Task: estimate the rVV10 result for a Mn-for-Fe substitution in NbFeSe₂ (P2₁/c) (substituted fraction x = 1/8).
Answer: lattice constant a 7.632 Å, lattice constant b 6.144 Å, lattice constant c 7.912 Å, mean distance from the doped site to its 9 nearest neighbours 2.622 Å and change in volume per atom 0.180 %

Q: What does r2SCAN give for Sn substituting for Al (site 4 of 4) in IrCu2Al9 (P4/mmm) (1 in 36)?
A: The lattice constant a is 3.890 Å, the lattice constant c is 11.70 Å, the mean distance from the doped site to its 12 nearest neighbours is 2.864 Å and the change in volume per atom is 1.398 %.

Q: What does r2SCAN give for a Hf-for-Pt substitution (site 1 of 2) in Ni3Ti-type TiPt₃ (substituted fraction x = 1/24)?
A: The lattice constant a is 5.559 Å, the lattice constant c is 9.125 Å, the mean distance from the doped site to its 12 nearest neighbours is 2.815 Å and the change in volume per atom is 1.216 %.

Q: What does r2SCAN give for CaPdP (Amm2) (remark: doubtful: the k-mesh, or the interpolation on it, may be too coarse)?
A: The lattice constant a is 4.145 Å.

Q: What does PBEsol give for NiAg₇ (Fmmm)?
A: The lattice constant a is 5.652 Å, the lattice constant b is 5.656 Å, the lattice constant c is 15.87 Å, the density is 10.66 g/cm³, the mean distance to the nearest neighbour is 2.776 Å and the mean distance from Ni to its 12 nearest neighbours is 2.782 Å.

Q: What does r2SCAN give for Sn₂Ge₂TeSe₃ (Cm)?
A: The lattice constant a is 7.161 Å, the lattice constant b is 4.136 Å, the lattice constant c is 14.77 Å, the density is 5.748 g/cm³, the mean distance to the nearest neighbour is 2.786 Å and the mean distance from Te to its 6 nearest neighbours is 3.118 Å.

Task: estimate the r2SCAN result for a Pd-for-Ni substitution in Sc₃NiZn₂ (C2/m) (substituted fraction x = 1/4).
Answer: lattice constant a 4.658 Å, lattice constant b 13.85 Å, lattice constant c 3.285 Å, mean distance from the doped site to its 8 nearest neighbours 2.837 Å and change in volume per atom 1.181 %

Q: What does r2SCAN give for a P-for-O substitution in pyrite-type IrO₂ (substituted fraction x = 1/16)?
A: The lattice constant a is 4.966 Å, the mean distance from the doped site to its 3 nearest neighbours is 2.047 Å and the change in volume per atom is 3.745 %.

Task: estimate the r2SCAN result for MgCd₄SeTe₄ (Cm).
Answer: lattice constant a 15.13 Å, lattice constant b 4.571 Å, lattice constant c 11.17 Å and β of the conventional cell 119.7 °

Q: What does PBEsol give for a Si-for-As substitution in Fe₃As (Pm-3n) (substituted fraction x = 1/8)?
A: The lattice constant a is 4.527 Å, the mean distance from the doped site to its 12 nearest neighbours is 2.494 Å and the change in volume per atom is -0.857 %.

Task: estimate the r2SCAN result for a Sn-for-As substitution (site 4 of 5) in Ga₄B₂As₅Sb (P3m1) (with 6.67% tin).
Answer: lattice constant a 3.872 Å, lattice constant c 19.33 Å, mean distance from the doped site to its 4 nearest neighbours 2.527 Å and change in volume per atom 1.230 %

Q: What does r2SCAN give for a Te-for-S substitution in AgBiSF₂ (Cmcm) (substituted fraction x = 1/6)?
A: The lattice constant a is 3.877 Å, the lattice constant c is 7.246 Å, the mean distance from the doped site to its 2 nearest neighbours is 2.556 Å and the change in volume per atom is 4.339 %.

Q: What does PBEsol give for La₂Ag₃CuSn₄ (P-4m2)?
A: The lattice constant a is 4.543 Å and the lattice constant c is 11.26 Å.

Task: estimate the r2SCAN result for Sb substituting for Ga in wurtzite GaN (P63mc) (1 in 18).
Answer: lattice constant a 3.201 Å, lattice constant c 5.280 Å, mean distance from the doped site to its 4 nearest neighbours 2.254 Å and change in volume per atom 2.986 %

Q: What does r2SCAN give for a P-for-Bi substitution in Zr₆Bi₂As (P31m) (substituted fraction x = 1/6)?
A: The lattice constant a is 7.661 Å, the lattice constant c is 3.888 Å, the mean distance from the doped site to its 9 nearest neighbours is 2.862 Å and the change in volume per atom is -2.630 %.

Q: What does HSE06 give for a Sb-for-Se substitution in Ag₂SeO₃ (P2₁/c) (substituted fraction x = 1/8)?
A: The lattice constant a is 4.864 Å, the lattice constant b is 10.59 Å, the lattice constant c is 7.217 Å, the mean distance from the doped site to its 3 nearest neighbours is 1.970 Å and the change in volume per atom is -0.202 %.

Q: What does r²SCAN+D3(BJ) give for a Bi-for-Pt substitution (site 1 of 2) in TiPt₄Se₁₀ (P-3m1) (substituted fraction x = 1/12)?
A: The lattice constant a is 3.707 Å, the lattice constant c is 27.69 Å, the mean distance from the doped site to its 6 nearest neighbours is 2.791 Å and the change in volume per atom is 2.515 %.

Task: estimate the PBEsol result for a Cd-for-Zn substitution (site 1 of 5) in HgZn₅S₄Se₂ (P1) (substituted fraction x = 1/10).
Answer: lattice constant a 3.915 Å, lattice constant b 6.477 Å, lattice constant c 10.43 Å, mean distance from the doped site to its 4 nearest neighbours 2.520 Å and change in volume per atom 2.195 %

Q: What does r2SCAN give for La₅PSb₄ (I4/mmm)?
A: The lattice constant a is 4.583 Å and the lattice constant c is 32.28 Å.

Task: estimate the r2SCAN result for a S-for-P substitution in AcZnPO (P4/nmm) (substituted fraction x = 1/8).
Answer: lattice constant a 4.154 Å, lattice constant c 9.011 Å, mean distance from the doped site to its 4 nearest neighbours 2.603 Å and change in volume per atom -0.049 %

Q: What does r²SCAN+rVV10 give for a Ga-for-Bi substitution (site 2 of 2) in SrBi₂O₄ (C2/m) (substituted fraction x = 1/8)?
A: The lattice constant a is 19.02 Å, the lattice constant b is 4.243 Å, the lattice constant c is 6.009 Å, the mean distance from the doped site to its 4 nearest neighbours is 1.898 Å and the change in volume per atom is -2.729 %.

Q: What does PBEsol give for SnS (P4/nmm)?
A: The lattice constant a is 4.060 Å, the lattice constant c is 5.740 Å, the density is 5.293 g/cm³, the mean distance to the nearest neighbour is 2.849 Å and the shortest distance between two atoms is 2.849 Å.
When SnS (herzenbergite, Pnma) is measured, the density is 5.22 g/cm³.

Task: estimate the r2SCAN result for Sr2PAt (R-3m).
Answer: lattice constant a 4.560 Å and lattice constant c 24.05 Å

Q: What does PBEsol give for a Fe-for-Al substitution (site 2 of 5) in TiAl₃ (I4/mmm) (with 8.33% iron)?
A: The lattice constant a is 3.840 Å, the lattice constant c is 32.96 Å, the mean distance from the doped site to its 12 nearest neighbours is 2.707 Å and the change in volume per atom is -2.060 %.

Task: estimate the r2SCAN result for Hf substituting for Zr in Zr4PtGa (I422) (1 in 16).
Answer: lattice constant a 6.694 Å, lattice constant c 5.419 Å, mean distance from the doped site to its 15 nearest neighbours 3.253 Å and change in volume per atom -0.192 %

Task: estimate the r2SCAN result for a Cu-for-Au substitution in BaAu₂Sn (P6₃/mmc) (with 6.25% copper).
Answer: lattice constant a 4.757 Å, lattice constant c 11.33 Å, mean distance from the doped site to its 10 nearest neighbours 3.099 Å and change in volume per atom -0.316 %

Q: What does r²SCAN+D3(BJ) give for a Nb-for-Hf substitution (site 3 of 4) in Hf₄SSe₇ (Pm) (substituted fraction x = 1/8)?
A: The lattice constant a is 6.431 Å, the lattice constant b is 3.714 Å, the lattice constant c is 12.33 Å, the mean distance from the doped site to its 6 nearest neighbours is 2.596 Å and the change in volume per atom is -1.602 %.

Q: What does r2SCAN give for a Cd-for-Ag substitution in AgGaPtO₄ (Imma) (substituted fraction x = 1/4)?
A: The lattice constant a is 6.005 Å, the lattice constant b is 6.512 Å, the lattice constant c is 8.674 Å, the mean distance from the doped site to its 4 nearest neighbours is 2.185 Å and the change in volume per atom is 0.214 %.

Q: What does r2SCAN give for a Mg-for-Mn substitution (next to 4 Co and 4 Mn) in Mn₂CoAl (F-43m) (substituted fraction x = 1/16) (remark: doubtful: the run may have ended in a false, metastable or unconverged electronic or spin state)?
A: The lattice constant a is 5.913 Å, the mean distance from the doped site to its 8 nearest neighbours is 2.576 Å and the change in volume per atom is 0.227 %.

Task: estimate the r2SCAN result for YGa₂Sb (P4/mmm).
Answer: lattice constant a 4.501 Å and lattice constant c 4.335 Å

Q: What does r2SCAN give for I substituting for S in SnS2 (Fd-3m) (1 in 32)?
A: The lattice constant a is 10.48 Å, the mean distance from the doped site to its 3 nearest neighbours is 3.016 Å and the change in volume per atom is 1.353 %.

Q: What does r2SCAN give for a B-for-C substitution (next to 6 Hf) in Hf₂Ta₄C₅ (C2/m) (substituted fraction x = 1/15)?
A: The lattice constant a is 6.023 Å, the lattice constant b is 3.475 Å, the lattice constant c is 14.21 Å, the mean distance from the doped site to its 6 nearest neighbours is 2.399 Å and the change in volume per atom is 0.768 %.